Simulation summary

- HfSiO$_{4}$/Cd interface: r2SCAN (remark: a learned potential made the glass; this method failed a lab check: effective work function on HfO₂) effective metal work function 4.04 eV
- ZrO$_{2}$/Pt$_{3}$Tc interface: r2SCAN (remark: a learned potential made the glass; this method failed a lab check: effective work function on HfO₂) effective metal work function 4.80 eV